A (11-20) slab of Ca2LaN2 in R-3m, no. 166 (t_film = 7.4 Å) was studied in r²SCAN+SOC, where its density of states N(E) averaged over approximately E_F ± 0.2 eV equals 0.180 states/eV per atom. Within GAM, the (10-11) surface of RhPd4 in R-3m (9.4 Å film) is found to have a density of states N(E) averaged over approximately E_F ± 0.2 eV of 2.087 states/eV per atom. Within HSE, BaIr2As2 in I4/mmm, no. 139 is found to have a density of states N(E) averaged over approximately E_F ± 0.2 eV of 0.435 states/eV per atom. Within r²SCAN, a film, in (110) orientation, of Sc4PdIn3 (~9 Å thick, indexed on the ordered crystal's axes, outermost In replaced by Tl) is found to have a density of states N(E) averaged over approximately E_F ± 0.2 eV of 0.759 states/eV per atom. Within sX-LDA, AuAgSn2 in P21/m, no. 11 is found to have a density of states N(E) averaged over approximately E_F ± 0.2 eV of 0.365 states/eV per atom. A (11-20) slab of Y2Cu6Al in P-3m1, no. 164 (t_film = 10.7 Å) was studied in GGA-PBEsol, where its density of states N(E) averaged over approximately E_F ± 0.2 eV equals 0.608 states/eV per atom. Within HSE, Ti3Ta in Imm2, no. 44 is found to have a density of states N(E) averaged over approximately E_F ± 0.2 eV of 0.804 states/eV per atom and a mean Fermi velocity ⟨v_F⟩ of 3.809 10⁵ m/s. Within r²SCAN, a (110) slab of SnCoGe in F-43m, no. 216 (t_film = 10.4 Å) (remark: doubtful: the k-mesh, or the interpolation on it, may be too coarse) is found to have a density of states N(E) averaged over approximately E_F ± 0.2 eV of 0.666 states/eV per atom. Within HSEsol, Pt2Au in I4/mmm, no. 139 is found to have a density of states N(E) averaged over approximately E_F ± 0.2 eV of 0.884 states/eV per atom and a mean Fermi velocity ⟨v_F⟩ of 4.784 10⁵ m/s. Within GGA-PBEsol, the (11-20) surface of SrZn2In in R3m (4.4 Å film) is found to have a density of states N(E) averaged over approximately E_F ± 0.2 eV of 0.922 states/eV per atom. A (10-10) slab of Cu5Al in P-62m, no. 189 (t_film = 7.6 Å) was studied in r²SCAN+D4, where its density of states N(E) averaged over approximately E_F ± 0.2 eV equals 0.319 states/eV per atom. Within DFT-LDA, the (010) surface of PtSeTe in P21/m (9.8 Å film) (remark: doubtful) is found to have a density of states N(E) averaged over approximately E_F ± 0.2 eV of 0.407 states/eV per atom. Within r²SCAN, a (010) slab of MnSnSb2O8 in Cmmm, no. 65 (t_film = 6.8 Å) (remark: not the ground state) is found to have a density of states N(E) averaged over approximately E_F ± 0.2 eV of 0.138 states/eV per atom, a spin polarisation near the Fermi level of 85.81 % and a maximum atom-resolved spin moment of 4.274 Bohr magnetons. A (100) slab of LaAg2Al2 in I4/mmm, no. 139 (t_film = 4.5 Å) was studied in HSE, where its density of states N(E) averaged over approximately E_F ± 0.2 eV equals 0.677 states/eV per atom. A (10-10) slab of ScTiNi in P-62m, no. 189 (t_film = 3.6 Å) was studied in HSE, where its density of states N(E) averaged over approximately E_F ± 0.2 eV equals 0.533 states/eV per atom, its spin polarisation near the Fermi level equals -8.57 % and its maximum atom-resolved spin moment equals 1.187 Bohr magnetons. Within GGA-PBEsol, a (100) slab of SrMnIrP2 in I-4m2, no. 119 (t_film = 5.9 Å) is found to have a density of states N(E) averaged over approximately E_F ± 0.2 eV of 0.614 states/eV per atom, a spin polarisation near the Fermi level of -25.00 % and a maximum atom-resolved spin moment of 2.273 Bohr magnetons. Within GGA-PBEsol, a (100) film of Ru5Rh (about 12 Å thick ({10-11} on the underlying hexagonal axes), with Co for the outermost Ru) is found to have a density of states N(E) averaged over approximately E_F ± 0.2 eV of 1.176 states/eV per atom, a spin polarisation near the Fermi level of -4.63 % and a maximum atom-resolved spin moment of 1.420 Bohr magnetons. A (11-20) slab of WTiSiC3 in P3m1, no. 156 (t_film = 7.9 Å) was studied in r²SCAN, where its density of states N(E) averaged over approximately E_F ± 0.2 eV equals 0.296 states/eV per atom. U2SbN2 in I4/mmm, no. 139 was studied in r²SCAN, where its density of states N(E) averaged over approximately E_F ± 0.2 eV equals 0.811 states/eV per atom, its spin polarisation near the Fermi level equals 99.18 % and its maximum atom-resolved spin moment equals 1.608 Bohr magnetons. The (001) surface of VW2Si6 in C222 (19.3 Å film) was studied in DFT-LDA, where its density of states N(E) averaged over approximately E_F ± 0.2 eV equals 0.413 states/eV per atom. RuIr2Co in Cm, no. 8 was studied in GGA-PBEsol, where its density of states N(E) averaged over approximately E_F ± 0.2 eV equals 1.223 states/eV per atom, its mean Fermi velocity ⟨v_F⟩ equals 3.354 10⁵ m/s, its spin polarisation near the Fermi level equals 13.25 % and its maximum atom-resolved spin moment equals 1.143 Bohr magnetons. Within GGA-PBEsol, a (110) slab of HfZr3NbN5 in I4mm, no. 107 (t_film = 6.8 Å) (remark: doubtful: the cells may differ in a second way, such as a distortion that only some of them made, so their differences needn't come from the stated change) is found to have a density of states N(E) averaged over approximately E_F ± 0.2 eV of 0.362 states/eV per atom. The (100) surface of CaAu2Si2 in I4/mmm (6.5 Å film) was studied in TM (remark: doubtful), where its density of states N(E) averaged over approximately E_F ± 0.2 eV equals 0.356 states/eV per atom. Within BEEF-vdW, a (110) slab of ZrTi2C3 in I4/mmm, no. 139 (t_film = 6.7 Å) is found to have a density of states N(E) averaged over approximately E_F ± 0.2 eV of 0.216 states/eV per atom. A (100) slab of Pd7InGe2 in I4/mmm, no. 139 (t_film = 8.0 Å) was studied in HSE (remark: doubtful), where its density of states N(E) averaged over approximately E_F ± 0.2 eV equals 0.211 states/eV per atom. A (110) slab of BaPt2Sb2 in C2/m, no. 12 (t_film = 19.1 Å) was studied in HSE, where its density of states N(E) averaged over approximately E_F ± 0.2 eV equals 0.399 states/eV per atom. A (100) slab of LaSnSe in P4/nmm, no. 129 (t_film = 16.7 Å) was studied in DFT-LDA (remark: doubtful), where its density of states N(E) averaged over approximately E_F ± 0.2 eV equals 0.442 states/eV per atom. Within HSE, a (100) slab of BaPdCuSb2 in P4/nmm, no. 129 (t_film = 4.7 Å) (remark: doubtful) is found to have a density of states N(E) averaged over approximately E_F ± 0.2 eV of 0.296 states/eV per atom. A (0001) slab of Co3PtNi3 in P63/m, no. 176 (t_film = 6.1 Å) was studied in HSE, where its density of states N(E) averaged over approximately E_F ± 0.2 eV equals 0.195 states/eV per atom, its spin polarisation near the Fermi level equals 12.48 % and its maximum atom-resolved spin moment equals 2.340 Bohr magnetons. A (100) slab of Rh3Sn in I4/mmm, no. 139 (t_film = 7.9 Å) was studied in r²SCAN+rVV10, where its density of states N(E) averaged over approximately E_F ± 0.2 eV equals 0.925 states/eV per atom. A (001) slab of Sc4In2O in I4/mmm, no. 139 (t_film = 22.6 Å) was studied in r²SCAN, where its density of states N(E) averaged over approximately E_F ± 0.2 eV equals 0.469 states/eV per atom. Within GGA-PBEsol, D022 VPt3 in I4/mmm is found to have a density of states N(E) averaged over approximately E_F ± 0.2 eV of 0.931 states/eV per atom, a mean Fermi velocity ⟨v_F⟩ of 3.075 10⁵ m/s, a spin polarisation near the Fermi level of 26.15 % and a maximum atom-resolved spin moment of 0.489 Bohr magnetons. When VPt3 (phase not stated) is measured, the ordered moment is 1 μB (for V, 1.7 K, atomically ordered).